{"formula": "α-Bi2Te3", "case": "Ni_i", "xc": "r2SCAN+rVV10", "shortest Ni–Te separation, defect charge +2 [angstrom]": 2.52, "shortest Ni–Te separation, defect charge +1 [angstrom]": 2.50}